DFT results

Calculations on SrScPt2Ga2 (space group P-3m1) with PET-MAD-S 1.6 (machine-learned potential) yield a GH of 32.17 GPa, a Young's modulus E in the Hill approximation of 85.25 GPa, an elastic stiffness constant C11 of 162.1 GPa, an elastic stiffness constant C12 of 88.03 GPa, an elastic stiffness constant C13 of 47.07 GPa and an elastic stiffness constant C33 of 91.69 GPa.

With PBEsol, we obtain for NaAgS (space group P63/mmc) a GH of 13.78 GPa, a Young's modulus E in the Hill approximation of 37.19 GPa, an elastic stiffness constant C11 of 103.5 GPa, an elastic stiffness constant C12 of 81.11 GPa, an elastic stiffness constant C13 of 21.00 GPa and an elastic stiffness constant C33 of 29.46 GPa.

With PET-MAD-S 1.6+D3(BJ) (machine-learned potential), we obtain for In3P2Sb (space group Cm) a GH of 25.60 GPa, a Young's modulus E in the Hill approximation of 66.86 GPa, a frequency of the highest optical mode at Γ in the computed cell of 326.3 1/cm, a VRH Poisson's ratio of 0.306, a Vickers hardness predicted by an empirical model of 3.865 GPa and a vL (polycrystal) of 4.199 km s⁻¹.

Calculations on IrGaS (space group Pmn21) with PET-OMat-S (machine-learned potential) yield a GH of 69.99 GPa, a Young's modulus E in the Hill approximation of 178.0 GPa, a VRH Poisson's ratio of 0.272, a vL (polycrystal) of 4.783 km s⁻¹, a shear sound speed (polycrystalline) of 2.677 km s⁻¹ and a θD from the mean sound velocity of 347.3 K.

With PBEsol, we obtain for MgIn2PbCl6 (space group R3) a GH of 6.24 GPa, a Young's modulus E in the Hill approximation of 17.23 GPa, an elastic stiffness constant C11 of 41.31 GPa, an elastic stiffness constant C12 of 31.02 GPa and an elastic stiffness constant C13 of 20.08 GPa.

Calculations on KAlSe2 (space group I4/mcm) with PBEsol yield a GH of 17.10 GPa, a Young's modulus E in the Hill approximation of 42.31 GPa, an elastic stiffness constant C11 of 44.82 GPa, an elastic stiffness constant C12 of 14.43 GPa and an elastic stiffness constant C13 of 10.10 GPa.

Calculations on Ag2CuAsS4 (space group I-42m) with MACE-MPA-0 (machine-learned potential) yield a GH of 15.14 GPa, a Young's modulus E in the Hill approximation of 41.43 GPa, an elastic stiffness constant C11 of 60.16 GPa, an elastic stiffness constant C12 of 44.81 GPa, an elastic stiffness constant C13 of 48.44 GPa and an elastic stiffness constant C33 of 73.78 GPa.

Calculations on Pb6S5Te (space group C2/m) with rev-vdW-DF2 yield a GH of 27.29 GPa, a Young's modulus E in the Hill approximation of 69.02 GPa, a VRH Poisson's ratio of 0.265, a vL (polycrystal) of 3.419 km s⁻¹ and a shear sound speed (polycrystalline) of 1.934 km s⁻¹.

Calculations on MgZr2Ti (space group P4/mmm) with PET-MAD-S 1.6 (machine-learned potential) yield a GH of 25.04 GPa, a Young's modulus E in the Hill approximation of 66.87 GPa, an elastic stiffness constant C11 of 110.5 GPa, an elastic stiffness constant C12 of 30.36 GPa, an elastic stiffness constant C13 of 56.75 GPa and an elastic stiffness constant C33 of 103.4 GPa.

Calculations on BeZnTe2 (space group Pmn21) with PET-MAD-S 1.6+D3(BJ) (machine-learned potential) yield a GH of 31.40 GPa, a Young's modulus E in the Hill approximation of 78.46 GPa, a VRH Poisson's ratio of 0.250, a vL (polycrystal) of 4.144 km s⁻¹, a shear sound speed (polycrystalline) of 2.394 km s⁻¹ and a θD from the mean sound velocity of 270.7 K.

Calculations on PdPt3Ag2Ga2 (space group I4mm) with SevenNet-l3i5 (machine-learned potential) yield a GH of 32.40 GPa, a Young's modulus E in the Hill approximation of 91.06 GPa, a frequency of the highest optical mode at Γ in the computed cell of 225.7 1/cm, a Pt2AgGa–Pd2AgGa mixing energy (P4/mmm endmembers as reference) of 0.386 meV/atom, a VRH Poisson's ratio of 0.405 and a vL (polycrystal) of 3.850 km s⁻¹.

Calculations on K4AuCl3 (space group Pm-3m) with PET-MAD-S 1.6 (machine-learned potential) yield a GH of 10.76 GPa, a Young's modulus E in the Hill approximation of 26.49 GPa, an elastic stiffness constant C11 of 41.57 GPa, an elastic stiffness constant C12 of 3.88 GPa, an elastic stiffness constant C44 of 7.26 GPa and a VRH Poisson's ratio of 0.232.

Calculations on CsZnSb (space group P-6m2) with PET-OMat-S+D3(BJ) (machine-learned potential) yield a GH of 17.71 GPa, a Young's modulus E in the Hill approximation of 42.98 GPa, an elastic stiffness constant C11 of 71.47 GPa, an elastic stiffness constant C12 of 19.03 GPa, an elastic stiffness constant C13 of 6.29 GPa and an elastic stiffness constant C33 of 35.92 GPa.

Calculations on Ti2AgCu (space group P4mm) with PET-MAD-S 1.6 (machine-learned potential) yield a GH of 53.27 GPa, a Young's modulus E in the Hill approximation of 138.9 GPa, an elastic stiffness constant C11 of 157.1 GPa, an elastic stiffness constant C12 of 109.6 GPa, an elastic stiffness constant C13 of 95.99 GPa and an elastic stiffness constant C33 of 146.2 GPa.

Calculations on LiCd2InTeSe3 (space group Cm) with PET-MAD-S 1.6+D3(BJ) (machine-learned potential) yield a GH of 14.27 GPa, a Young's modulus E in the Hill approximation of 38.13 GPa, a frequency of the highest optical mode at Γ in the computed cell of 350.8 1/cm, a LiCd2InTe4–LiCd2InSe4 mixing energy (I-42m endmembers as reference) of 8.021 meV/atom, a VRH Poisson's ratio of 0.336 and a vL (polycrystal) of 3.338 km s⁻¹.

Calculations on Cd3PbSe4 (space group Pm-3m) with PET-OMat-S (machine-learned potential) yield a GH of 26.63 GPa, a Young's modulus E in the Hill approximation of 68.50 GPa, a frequency of the highest optical mode at Γ in the computed cell of 133.7 1/cm, a VRH Poisson's ratio of 0.286, a vL (polycrystal) of 3.554 km s⁻¹ and a shear sound speed (polycrystalline) of 1.944 km s⁻¹.

Calculations on KLi5Bi2 (space group P3m1) with SG4 yield a GH of 12.13 GPa, a Young's modulus E in the Hill approximation of 29.69 GPa, an elastic stiffness constant C11 of 51.09 GPa, an elastic stiffness constant C12 of 12.03 GPa, an elastic stiffness constant C13 of 4.68 GPa and an elastic stiffness constant C33 of 26.69 GPa.

With PET-OMat-S (machine-learned potential), we obtain for LaPd2Al (space group Pmmn) a GH of 21.38 GPa, a Young's modulus E in the Hill approximation of 58.62 GPa, a VRH Poisson's ratio of 0.371, a vL (polycrystal) of 3.758 km s⁻¹, a shear sound speed (polycrystalline) of 1.702 km s⁻¹ and a θD from the mean sound velocity of 206.1 K.

Calculations on CdZn2Se2Te (space group Cmc21) with Stillinger-Weber (force field) yield a GH of 29.59 GPa, a Young's modulus E in the Hill approximation of 76.66 GPa, a VRH Poisson's ratio of 0.295, a vL (polycrystal) of 4.270 km s⁻¹, a shear sound speed (polycrystalline) of 2.301 km s⁻¹ and a θD from the mean sound velocity of 257.6 K.

Calculations on WTiSi4 (space group P4/nmm) with PET-OMat-S (machine-learned potential) yield a GH of 109.7 GPa, a Young's modulus E in the Hill approximation of 269.3 GPa, an elastic stiffness constant C11 of 239.3 GPa, an elastic stiffness constant C12 of 161.8 GPa, an elastic stiffness constant C13 of 87.49 GPa and an elastic stiffness constant C33 of 329.7 GPa.

Calculations on BaMg4Ga2Sn (space group P4/mmm) with PET-OMAD-S (machine-learned potential) yield a GH of 26.16 GPa, a Young's modulus E in the Hill approximation of 64.20 GPa, an elastic stiffness constant C11 of 70.45 GPa, an elastic stiffness constant C12 of 21.26 GPa, an elastic stiffness constant C13 of 25.62 GPa and an elastic stiffness constant C33 of 66.95 GPa.

Calculations on BaMg2AsBi (space group P3m1) with PET-MAD-S 1.6 (machine-learned potential) yield a GH of 26.55 GPa, a Young's modulus E in the Hill approximation of 65.12 GPa, an elastic stiffness constant C11 of 71.35 GPa, an elastic stiffness constant C12 of 23.42 GPa, an elastic stiffness constant C13 of 23.66 GPa and an elastic stiffness constant C33 of 73.05 GPa.

Calculations on NaAsS2 (space group Pm) with PBEsol yield a GH of 12.91 GPa, a Young's modulus E in the Hill approximation of 33.41 GPa, a VRH Poisson's ratio of 0.294, a vL (polycrystal) of 3.776 km s⁻¹ and a shear sound speed (polycrystalline) of 2.041 km s⁻¹.

Calculations on TiMnRhPb (space group F-43m) with HSE06 yield a GH of 98.25 GPa, a Young's modulus E in the Hill approximation of 250.7 GPa, an elastic stiffness constant C11 of 297.9 GPa, an elastic stiffness constant C12 of 130.5 GPa, an elastic stiffness constant C44 of 109.4 GPa and a VRH Poisson's ratio of 0.276.

Calculations on Y2BiSbS6 (space group Pm) with PBEsol yield a GH of 30.30 GPa, a Young's modulus E in the Hill approximation of 78.42 GPa, a frequency of the highest optical mode at Γ in the computed cell of 322.1 1/cm, an YSbS3–YBiS3 mixing energy (P21/m endmembers as reference) of -0.096 meV/atom, a VRH Poisson's ratio of 0.294 and a vL (polycrystal) of 4.512 km s⁻¹.

Calculations on CdZn3O4 (space group Pmm2) with PET-OMat-S+D3(BJ) (machine-learned potential) yield a GH of 32.96 GPa, a Young's modulus E in the Hill approximation of 90.82 GPa, a VRH Poisson's ratio of 0.378, a vL (polycrystal) of 5.331 km s⁻¹, a shear sound speed (polycrystalline) of 2.364 km s⁻¹ and a θD from the mean sound velocity of 336.8 K.

Calculations on Mg2InSc3Cu6 (space group Immm) with PET-OMat-S (machine-learned potential) yield a GH of 37.36 GPa, a Young's modulus E in the Hill approximation of 97.49 GPa, a frequency of the highest optical mode at Γ in the computed cell of 275.1 1/cm, a MgScCu2–InScCu2 mixing energy (Fm-3m endmembers as reference) of -2.342 meV/atom, a VRH Poisson's ratio of 0.304 and a vL (polycrystal) of 4.808 km s⁻¹.

With PET-OMat-S (machine-learned potential), we obtain for CaGeTe2 (space group R-3m) a GH of 28.83 GPa, a Young's modulus E in the Hill approximation of 70.43 GPa, an elastic stiffness constant C11 of 73.96 GPa, an elastic stiffness constant C12 of 19.05 GPa, an elastic stiffness constant C13 of 28.91 GPa and an elastic stiffness constant C33 of 79.11 GPa.

Calculations on Sr4N2HCl (space group R-3m) with PET-MAD-S 1.6 (machine-learned potential) yield a GH of 35.72 GPa, a Young's modulus E in the Hill approximation of 85.11 GPa, an elastic stiffness constant C11 of 102.6 GPa, an elastic stiffness constant C12 of 26.37 GPa, an elastic stiffness constant C13 of 18.19 GPa and an elastic stiffness constant C33 of 85.70 GPa.

Calculations on cesium nitrite (space group Imm2) with SevenNet-0 (machine-learned potential) (remark: doubtful: the cell is unstable against strain in DFT) yield a GH of 4.39 GPa, a Young's modulus E in the Hill approximation of 11.99 GPa, a VRH Poisson's ratio of 0.367, a vL (polycrystal) of 2.706 km s⁻¹, a shear sound speed (polycrystalline) of 1.242 km s⁻¹ and a θD from the mean sound velocity of 140.4 K.

Calculations on Hg2SnSiAs4 (space group I-4) with PBEsol yield a GH of 26.87 GPa, a Young's modulus E in the Hill approximation of 70.20 GPa, an elastic stiffness constant C11 of 85.28 GPa, an elastic stiffness constant C12 of 47.82 GPa, an elastic stiffness constant C13 of 49.47 GPa and an elastic stiffness constant C33 of 80.06 GPa.

With PBEsol, we obtain for Ga3PAsSb (space group Imm2) a GH of 40.25 GPa, a Young's modulus E in the Hill approximation of 100.5 GPa, a VRH Poisson's ratio of 0.248, a Vickers hardness predicted by an empirical model of 6.077 GPa and a vL (polycrystal) of 4.842 km s⁻¹.